First-principles data

r2SCAN on HSE06 geometries run on ferroelectric orthorhombic hafnium oxide, defect pair of an oxygen vacancy defect and magnesium on the hafnium site, charge -1, spin 1/2, on the O site with 3 Hf at a mean 2.10 Å, about C1 symmetry, nucleus: Hf with 6 O at 2.01 to 2.23 Å, 3.56 Å from the atom with the most spin (remark: the electron may be partly the host's own) finished: atomic spin population (Voronoi partitioning) = 0.203 electrons
HISS run on m-zirconia, fluorine on the oxygen site, O site, CN = 3 (Zr), d_avg = 2.09 Å, M = 0 μB (q = +1), 1 μB (q = 0) (remark: such values missed their lab check) finished: relaxation energy in charge state +1, from the equilibrium geometry of charge state 0 = 0.98 eV, S (q = +1, from the q = 0 geometry) = 18, ħΩ (charge +1, +1/0 configuration coordinate) = 47 meV, ħΩ (charge 0, +1/0 configuration coordinate) = 43 meV
collision-limit rate theory on ωB97M-V//ωB97X-D3(BJ) run on protolytic elimination of HCl from Nb(NH2)3Cl2 + NH3 to form Nb(NH2)4Cl in the gas phase (remark: this method missed its lab check on rates; no saddle was found, and the real rate may be far lower; a second search found a slower path, over a saddle) finished: base-10 logarithm of an upper limit to the limiting high-pressure rate constant k∞ in cm³ molecule⁻¹ s⁻¹ at 100 °C = -18.7, base-10 logarithm of an upper limit to the limiting high-pressure rate constant k∞ in cm³ molecule⁻¹ s⁻¹ at 200 °C = -16.8, base-10 logarithm of an upper limit to the limiting high-pressure rate constant k∞ in cm³ molecule⁻¹ s⁻¹ at 300 °C = -15.5, base-10 logarithm of an upper limit to the limiting high-pressure rate constant k∞ in cm³ molecule⁻¹ s⁻¹ at 400 °C = -14.6
r2SCAN on HSE06 geometries run on α-Al2O3 [R-3c], Ni on Al's site, charge -1, spin 1, about C3 symmetry, nucleus: Ni with 6 O at 1.98 to 2.07 Å, part of the defect and with the most spin (remark: not checked against measurements) finished: ⁶¹Ni quadrupole coupling constant = 0.81 MHz
DFT-HSE06 run on wurtzite gallium nitride, defect pair of cadmium on the gallium site and cadmium on the gallium site, total spin moment of 2 μB in the 0 charge state and 1 μB in the -1 charge state finished: (0/-1) level relative to the valence band maximum = 0.38 eV, (0/-1) level's depth below the conduction band minimum = 2.84 eV
r2SCAN+rVV10 run on germanium (100) surface in the 2×1 reconstruction with one hydrogen atom at each end of every dimer, etch step (*Ge)2(*GeH)GeCl + HCl(g) → (*Ge)(*GeH)GeCl2 + *GeH (HCl breaking the Ge-Ge back bond), simulation cell of 1.28 nm² (remark: not checked against measurements) finished: E_ads of the reactant (negative if bound) = -0.31 eV, E(product) − E(separated reactants) = 0.13 eV
DFT-r2SCAN run on amorphous In-Ga-Zn oxide (In:Ga:Zn = 2:1:3), O atom (bonded to 2 In, 1 Ga and 1 Zn; to 2 In, 1 Ga and 2 Zn without the defect; 2.90 Å from the defect) at an O vacancy (charge 0; the missing O was bonded to 3 In and 1 Zn; nearest metals Zn at 1.9 Å, In at 1.9 Å, In at 2.1 Å, In at 2.3 Å and Ga at 3.3 Å) (remark: not checked against measurements; a learned potential made the glass; with the core hole its sign may differ) finished: O 1s binding energy shift in the initial-state approximation, relative to the O mean in the pristine film = 0.27 eV, initial-state O 1s core-level shift (CLS) from the same atom's binding energy in the pristine structure = 0.14 eV
DFT-HSE06 run on near-interfacial C_i defect in the Al2O3-on-4H-SiC(0001) structure, 0.5 Å into the amorphous Al2O3 from interface 2, the C face, (000-1), of 4H-SiC against Al2O3, bonded to 1 C + 3 Si at charge +2, bonded to 2 Al + 1 C + 1 Si at charge -4, Fermi level at the VBM of 4H-SiC, against graphite (remark: one site in one model; includes a wider rearrangement of the stack; not checked against measurements) finished: formation energy, charge state 0 = 1.86 eV